compound & symmetry & case & observed & theory & result \\
\hline
orthorhombic LaGaO$_{3}$ & - & substitutional selenium on the gallium site (SeGa), 1 in 8 & undoped LaGaO3 (orthorhombic perovskite, Pnma): band gap 4.4 eV & PBE0 & calculated widest gap in the density of states around E$_{F}$ 2.596 eV; calculated HOMO-LUMO gap 2.596 eV; net spin magnetic moment per cell 1 μB; highest spin moment of any atom 0.345 μB \\
sodium lead lithium sulfide Na$_{7}$PbLi$_{8}$S$_{8}$ & Cm & far pair & - & HSE06 & calculated widest gap in the density of states around E$_{F}$ 2.137 eV; calculated HOMO-LUMO gap 1.118 eV; pair interaction energy E$_{int}$ (negative values indicate attraction) -0.159 eV \\
Mg$_{4}$SSe$_{3}$ & Pmn2$_{1}$ & - & - & HSE06 & calculated widest gap in the density of states around E$_{F}$ 3.820 eV; calculated HOMO-LUMO gap 3.820 eV \\
mercury zinc telluride Hg$_{2}$Zn$_{5}$Te$_{7}$ & Cm & - & - & LDA & calculated widest gap in the density of states around E$_{F}$ 0.298 eV; calculated HOMO-LUMO gap 0.298 eV \\
ilmenite LiNbO$_{3}$ & - & - & LiNbO3 (R3c): optical gap 3.72 eV (single crystal, nominally pure, congruent composition (Li-deficient), optical transmission edge) & evGW0@r2SCAN & calculated widest gap in the density of states around E$_{F}$ 6.143 eV; calculated HOMO-LUMO gap 6.143 eV \\
Rb2HgO2 & I4/mmm & - & - & HSE12 & calculated widest gap in the density of states around E$_{F}$ 4.082 eV; calculated HOMO-LUMO gap 4.082 eV \\
Zn$_{3}$Se$_{2}$Te & C222 & substitutional indium on the zinc site (InZn) (next to 3 Se and 1 Te), 1 in 12 & - & r2SCAN & calculated widest gap in the density of states around E$_{F}$ 1.042 eV; calculated HOMO-LUMO gap 0.000 eV \\
CsC$_{2}$O$_{2}$ & C2/m & neutral hydrogen at an interstitial site (H$_{\mathrm{i}}$), 40-atom cell & - & r2SCAN & calculated widest gap in the density of states around E$_{F}$ 1.419 eV; calculated HOMO-LUMO gap 1.419 eV \\